{"formula": "amorphous silicon oxycarbide with 9% C and no H (modelled as Si42C10O64)", "case": "one NH3 molecule, at one cell's bottleneck, in a ring of 9 Si and 9 O atoms, centred 2.39 Å from the nearest atom of the undisturbed glass, closest contact H to O 2.17 Å", "xc": "PBE0-D3(BJ) on r²SCAN+rVV10 geometries", "remark": "not checked against measurements; the glass is a bond-switching model; for the intact gas, which may also react with the glass", "barrier to permeation (highest point of the easiest path through the glass, relative to the free gas) [eV]": 0.01, "barrier to diffusion (highest point of the easiest path through the glass, relative to the lowest site) [eV]": 1.08}
{"formula": "slab model of the monoclinic HfO2 (011) surface (P21/c, free-standing, 8 cation layers)", "case": "each surface carrying 2 added H2O per 37 Å²", "xc": "r²SCAN+rVV10", "remark": "not checked against measurements; sensitive to the arrangement of H", "magnitude of the difference between its faces' vacuum levels [eV]": 0.01, "change in ionisation energy from the bare film (from the bulk band edge, mean of both faces) [eV]": 0.42}
{"formula": "elementary step MoO2I* + * → MoOI* + O* on Mo(321)", "xc": "harmonic transition-state theory on r²SCAN+rVV10//rev-vdW-DF2", "remark": "the same calculation in rev-vdW-DF2 missed its lab check on barriers", "log10 of the forward rate constant in s⁻¹ (200 °C)": 11.6, "log10 of the forward rate constant in s⁻¹ (300 °C)": 11.9, "log10 of the forward rate constant in s⁻¹ (400 °C)": 12.0, "log10 of the backward rate constant in s⁻¹ (300 °C, per site at unit coverages)": 3.9}
{"formula": "alpha-quartz silica", "case": "Pt in an interstitial position (Pt_{i}), -1 charge state, S = 1/2, symmetry close to C1", "xc": "PBEsol on HSE06 geometries", "remark": "this charge is never the stable one", "net spin on all the O atoms [electrons]": 0.42, "net spin on all the Pt atoms [electrons]": 0.51, "net spin on all the Si atoms [electrons]": 0.07}
{"formula": "Si–C bond cleavage in the low-k organosilicate cluster model Si(OSiH3)3–CH3 by F⁻ with NH4⁺ in aqueous solution", "case": "explicit solvation by 3 extra waters, 1 molar etchant in preassociated form, direct channel, not via an adduct", "xc": "PBE0-D3(BJ)/SMD//B3LYP-D4", "remark": "this method missed its lab check", "Gibbs energy barrier at 25 °C (largest rise from the reactants or any minimum reached first) [kJ/mol]": 186.7, "log10 of the Eyring rate per bond in s⁻¹ (25 °C, 1 mol/L of preassociated etchant)": -19.9}
{"formula": "the gas-phase dissociative ionization e⁻ + Nb(NEt2)2 → Nb(NEt2)⁺ (rearranged) + NEt2 + 2 e⁻", "xc": "PBE0-D3(BJ)//ωB97X-D3(BJ)", "remark": "not checked against measurements", "thermochemical threshold energy at 0 K [eV]": 9.24}
{"formula": "C2H4 adsorbed on Ru(0001), with a full layer of H in fcc hollows", "case": "coverage 0.99 per nm², intact", "xc": "r²SCAN+rVV10", "shortest nonbonded distance from adsorbate C to surface Ru [Å]": 3.75, "largest change in C-C bond length on adsorption [Å]": 0.002, "largest change in C-H bond length on adsorption [Å]": 0.001}
{"formula": "gaseous Ta(NH2)", "case": "name: amidotantalum", "xc": "r²SCAN-D4//ωB97X-D3(BJ)", "remark": "not checked against measurements; a ground state's spin is unsure", "adiabatic ionization energy [eV]": 6.78}
{"formula": "clean (111) surface of copper", "case": "surface Cu atom (bonded to 9 Cu, and to Ta of the adsorbate; 0.1 Å below the adsorbate-free surface's top heavy atom) beside intact adsorbed TaCl5, surface coverage 1.14 nm⁻²", "xc": "r²SCAN on r²SCAN+rVV10 geometries", "Bader charge of Cu (ground state) [e]": -0.28, "Bader charge of Cu (with the core hole, counting its charge) [e]": 0.18}
{"formula": "(111)-oriented bixbyite In2O3 with a clean surface", "case": "ligand transfer O* + NbCl5 → O-NbCl4* + Cl*, which hands Cl to a top In atom (originally bonded to 5 O), in-plane supercell area: 1.78 nm2", "xc": "r²SCAN+rVV10", "remark": "not checked against measurements; a higher saddle may lie on the way; other bonds change too", "reverse barrier [eV]": 1.99}
{"formula": "one additional O atom incorporated in an amorphous Ta50N32O18 matrix", "case": "single structural model, most stable position, neighboring tantalum atoms at 2.00, 2.09, 2.11 and 2.17 Å, no zero-point correction", "xc": "PBEsol on rescaled r²SCAN geometries", "remark": "not checked against measurements; a learned potential made the glass", "solution energy at the most stable site (per atom, from triplet O2 gas) [eV]": -4.32}
{"formula": "anatase TiO2(101) fluorinated to 10.3 F per nm²", "case": "reaction Ti(CH3)2* + F* + Al(CH3)3(g) → Ti(CH3)3* + AlF(CH3)2(g) at a top Ti atom (originally bonded to 4 O and 2 F), in-plane supercell area: 1.16 nm2", "xc": "HSE06-D3(BJ)//r²SCAN+rVV10", "remark": "not checked against measurements; a state may be metastable", "reaction energy of the ligand's uptake [eV]": 1.71}
{"formula": "amorphous In-Zn oxide (In:Zn = 1:3)", "case": "O atom (neighbours Zn at 1.97 Å (which has 4 O), Zn at 2.00 Å (4 O), Zn at 2.02 Å (5 O), In at 2.11 Å (6 O)), defect-free, quenched sample 1", "xc": "r²SCAN ΔSCF", "remark": "not checked against measurements; a learned potential made the glass", "core-level O 1s binding-energy shift (relative to its element's mean in the defect-free film) [eV]": 0.07}
{"formula": "one Pt adatom on freestanding perfect h-BN monolayer with the in-plane lattice expanded by 2% biaxially", "xc": "r²SCAN+rVV10", "remark": "this method missed its lab check", "binding energy (at its deepest site, against the free atom, positive if bound) [eV]": 1.85, "energy relative to the free atom (at the transition state for passing through) [eV]": 3.81, "energy relative to bulk Pt (at its deepest site) [eV]": 4.26, "energy relative to bulk Pt (at the transition state for passing through) [eV]": 9.92}
{"formula": "a single Cl adatom on monolayer WSe2", "xc": "GGA-PBEsol", "remark": "the same calculation in r2SCAN+rVV10 missed its lab check on barriers", "hopping diffusion barrier in the easiest direction [eV]": 0.050}
{"formula": "amorphous multicomponent oxide with In, Ga and Zn cations in a mole ratio of 4:1:1", "case": "O atom (neighbours In at 2.10 Å (which has 4 O), Zn at 2.13 Å (5 O), In at 2.27 Å (6 O), In at 2.29 Å (4 O); 3.31 Å from the defect) at an O vacancy holding one H (charge 0; as H on metal; the missing O was bonded to 2 In, 1 Ga and 1 Zn; nearest metals Zn at 1.9 Å, In at 1.9 Å, Zn at 2.7 Å, In at 2.7 Å and In at 3.5 Å)", "xc": "HSE06 on r²SCAN geometries", "remark": "not checked against measurements; a learned potential made the glass; it may ionize in a larger cell; this form is never the stable one in HSE06", "isotropic ¹⁷O hyperfine coupling [MHz]": -69.1, "principal ¹⁷O hyperfine value (smallest in size) [MHz]": -59.0, "principal ¹⁷O hyperfine value (middle in size) [MHz]": -59.2, "principal ¹⁷O hyperfine value (largest in size) [MHz]": -89.2}
{"formula": "hydroxylated α-Al2O3 substrate, (0001) face, bridging OH site density 15.3 nm⁻²", "case": "reaction OH* + MeSO3H → O3SMe* + H2O (surface group's replacement), 1.37 nm² simulation cell", "xc": "ωB97M-V//r²SCAN+rVV10", "remark": "not checked against measurements", "adsorption energy before reaction (negative if bound) [eV]": -0.99, "reaction energy (from the separated reactants to the separated products) [eV]": -0.78}
{"formula": "gaseous MoHF3⁺", "case": "cation of: trifluorohydridomolybdenum", "xc": "ωB97M-V//ωB97X-D3(BJ)", "ground-state spin multiplicity": 2}
{"formula": "amorphous multicomponent oxide with In, Ga and Zn cations in a mole ratio of 1:4:1", "case": "O atom (neighbours Ga at 1.87 Å (which has 4 O), In at 2.11 Å (3 O), In at 2.17 Å (5 O); 3.24 Å from the defect) at an O vacancy (charge +1; the missing O was bonded to 1 In and 2 Ga; nearest metals In at 1.6 Å, Ga at 2.6 Å, Ga at 3.1 Å, Zn at 3.3 Å and Ga at 3.4 Å)", "xc": "r²SCAN", "remark": "a learned potential made the glass; this form is never the stable one in HSE06", "net s spin on the atom (in its PAW sphere) [electrons]": 0.007, "net p spin on the atom (in its PAW sphere) [electrons]": 0.040}
{"formula": "F atom transfer from adsorbed SiH2F2 to the Si-terminated (112) surface of tetragonal WSi2, leaving SiH2F*", "xc": "optB88-vdW//rev-vdW-DF2", "remark": "not checked against measurements", "reaction energy (each species adsorbed separately) [eV]": -0.95}
{"formula": "slab model of the monoclinic HfO2 (-111) surface (P21/c, free-standing, 6 cation layers)", "case": "clean surfaces, 2 Sc substituting for Hf and 1 O vacancy per 44 Å² cell, dopants in the surface cation layer", "xc": "r²SCAN on r²SCAN+rVV10 geometries", "remark": "the same calculation in r2SCAN+rVV10 missed its lab check", "segregation energy from the film's middle (negative if favorable) [eV per Sc]": -0.723}
{"formula": "amorphous InGaZnO4 with a low mass density of 4.75 g cm⁻³", "case": "In atom (bonded to 5 O; 3.77 Å from the defect) at interstitial H (charge -1; as H on metal; nearest metals Zn at 1.6 Å, Zn at 1.7 Å, Ga at 3.7 Å, In at 3.8 Å and Zn at 3.9 Å)", "xc": "HSE06 on r²SCAN geometries", "remark": "such values missed their lab check, which had only other elements; a learned potential made the glass; usually not the lowest form at this charge; includes a lasting rearrangement of the glass; the sign means little, as η is near 1", "quadrupole coupling C_Q of ¹¹⁵In [MHz]": -277}
{"formula": "4H-silicon carbide", "case": "S substituting for C (S_{C}), C_h site, net magnetic moment 1 μB when the charge is +1 and 0 μB when it is 0", "xc": "HSE", "mass-weighted displacement ΔQ between the charge states (+1/0) [amu^½ Å]": 1.21, "largest displacement of an atom between the charge states (+1/0) [Å]": 0.18}
{"formula": "gaseous C2HF3", "case": "name: trifluoroethylene", "xc": "ωB97M-V//ωB97X-D3(BJ)", "remark": "the ion is at best metastable", "C 2p share of the extra electron's orbital in the relaxed anion [%]": 63, "C 2s share of the extra electron's orbital in the relaxed anion [%]": 13, "F 2p share of the extra electron's orbital in the relaxed anion [%]": 12, "share of the extra electron's orbital in the relaxed anion that lies outside the free atoms' occupied shells [%]": 12, "root-mean-square radius of the extra electron's orbital in the relaxed anion [Å]": 1.8}